Calculated properties

We ran r²SCAN+rVV10 on the K$_2$CuNbSe$_4$(012) surface in Fddd and found that its γ$_{surf}$ is 0.3 J/m2.

When the (001) surface of NbMoSb3Se2S2 in P-1 is calculated with r²SCAN+D4, the γ$_{surf}$ is 0.2 J/m2.

We ran DFT-r2SCAN on the Ti$_3$Al$_7$(112) surface in P$\bar{4}$m2 and found that its γ$_{surf}$ is 1.8 J/m2.

We ran DFT-r2SCAN on the Al$_5$C$_3$N(21$\bar{3}$0) surface in P6$_3$mc and found that its γ$_{surf}$ is 1.8 J/m2.